We ran r²SCAN+rVV10 on Ge2Se3 [R-3m] and found that its ε_2^inter(3 eV) is 12 and its ε_2^inter(5 eV) is 13.

When YAg4Ga2 [Cmmm] is calculated with r2SCAN, the enthalpy of formation is -0.27 eV atom⁻¹.

When Sr2In7Ga [P-4m2] is calculated with r2SCAN, the Ga quadrupolar coupling magnitude is 24.8 MHz and the highest nuclear quadrupole resonance frequency of gallium is 12.4 MHz.

We ran r²SCAN+rVV10 on K2SmPuTe4 [P2/m] and found that its valence-band separation E_v1 − E_v2 within the VBM spin channel is 0.06 eV.

When Sc2CrF8 [C2/m] is calculated with HSE06, the theoretical smallest direct band-gap energy E_g,dir is 3.98 eV.

When Rb2KInF6 [I4/m] is calculated with r2SCAN, the per-atom electron population of the occupied In(5p) states is 0.5, the mean energy of the filled indium 5p states measured from the valence band edge is -1.77 eV, the per-atom electron population of the occupied F(2p) states is 5.7 and the mean energy of the filled fluorine 2p states measured from the valence band edge is -0.69 eV.

We ran r²SCAN+rVV10 on Cs2BaU2Se7 [I4/mmm] and found that its enthalpy of formation is -1.61 eV atom⁻¹.

When Mg5Ir2 [P63/mmc] is calculated with r2SCAN, the ⟨V_Bader⟩(Mg) is 6.9 Å^3 and the ⟨V_Bader⟩(Ir) is 45.7 Å^3.

We ran r²SCAN+rVV10 on PuTe [Fm-3m] and found that its ε_2^inter(0.5 eV) is 33, its ε_2^inter(0.75 eV) is 35, its ε_2^inter(1 eV) is 17, its ε_2^inter(1.25 eV) is 11, its ε_2^inter(1.5 eV) is 6.9 and its ε_2^inter(2 eV) is 5.1.

When TiFeRh2 [P4/mmm] is calculated with r2SCAN, the theoretical energy gap is 0.00 eV.

When La2YAg6 [P6/mmm] is calculated with r2SCAN, the enthalpy of formation is -0.27 eV atom⁻¹.

When C22H28N4O6 [P-1] is calculated with r²SCAN+rVV10, the avg. Bader charge (C) is 0.42 e, the avg. Bader charge (H) is 0.13 e, the avg. Bader charge (O) is -1.25 e and the avg. Bader charge (N) is -1.32 e.

When Bi2NiO6 [P42/mnm] is calculated with HSE06, the max. abs. magnetic moment per Ni atom (within atomic spheres) is 1.71 μB.

We ran r2SCAN on SrMnN2 [Cmce] and found that its Mn quadrupolar coupling magnitude is 36.4 MHz and its highest nuclear quadrupole resonance frequency of manganese is 10.8 MHz.

When La2Cu4ZnAl3 [P-4m2] is calculated with r2SCAN, the real dielectric function ε_1(633 nm) is -6.4 and the imaginary part of the dielectric function at 633 nm is 11.

We ran HSE06 on Ba2Be2UO6 [R-3m] and found that its theoretical energy gap is 2.67 eV.

When RbTl2ZnBr5 [I4/mcm] is calculated with r²SCAN+rVV10, the per-atom electron population of the occupied Rb(4p) states is 6.0, the mean energy of the filled rubidium 4p states measured from the valence band edge is -9.60 eV, the per-atom electron population of the occupied Tl(6s) states is 1.9, the mean energy of the filled thallium 6s states measured from the valence band edge is -3.46 eV, the per-atom electron population of the occupied Tl(6p) states is 0.8 and the per-atom electron population of the occupied Zn(3d) states is 10.

When Ta2Pd3S8 [Pbam] is calculated with r2SCAN, the bulk elastic modulus is 28 GPa.

When YRh4Al3 [R-3m] is calculated with r2SCAN, the ε_2^inter(3 eV) is 11 and the ε_2^inter(5 eV) is 7.7.

When LiAlO2 [P41212] is calculated with r²SCAN shifted to the HSE06 gap, the n_∞ is 1.58, the electronic dielectric constant is 2.50, the index of refraction n for 589 nm light is 1.59, the Δn(λ → ∞) is 0.009, the 589 nm birefringence is 0.010 and the V-number is 67. Experimentally, it has a refractive index of 1.6197 (γ, single crystal, at 633 nm, in the basal plane).

When Na5NpS5 [C2/m] is calculated with r2SCAN, the volume per atom is 24.3 Å^3/atom.

We ran r2SCAN on SrIrPdGa2 [P4/nmm] and found that its CIELAB lightness L* is 84, its color coordinate a* is -3, its CIELAB b* is 9 and its C* is 9.

We ran r2SCAN on Nb5In [Cmmm] and found that its Nb–Nb nearest-neighbor distance is 2.81 Å and its Nb–In nearest-neighbor distance is 2.91 Å.

We ran r²SCAN+rVV10 shifted to the HSE06 gap on RbKSn2Bi2 [P3m1] and found that its n_∞ is 3.89, its electronic dielectric constant is 15.2, its index of refraction n for 589 nm light is 4.18, its Δn(λ → ∞) is 0.411, its 589 nm birefringence is 1.651 and its E_onset (direct absorption, α = 1/μm) is 0.26 eV.